Simulation summary

Task: estimate the DFT-r2SCAN result for GeSi₃ (space group Pmma, #51).
Answer: mean atomic volume 20.7 Å³/atom

Task: estimate the rev-vdW-DF2 result for a free-standing 2D crystal of Hf₃S₂Se₂Te₂ (space group C2/m, #12) (2 layers).
Answer: workfunction 5.13 eV

Task: estimate the DFT-r2SCAN result for Hf-site W (W_Hf) in cubic Laves phase HfV₂ (12.5% W).
Answer: mean density of states in a window of roughly ±0.4 eV centred on EF 1.871 states/eV per atom

Q: What does rev-vdW-DF2 give for the (100) face of Pt₂GeSi (space group Pmn2₁, #31) (7.3 Å film)?
A: The mean density of states in a window of roughly ±0.2 eV centred on EF is 0.442 states/eV per atom.